{"compound": "K₄AgAuP₂", "space_group": "C2/m", "method": "HSE06", "remark": "doubtful: it includes the strain energy of another functional's geometry", "energy of mixing from K2AuP and K2AgP in the Cmcm structure [meV/atom]": -1.264}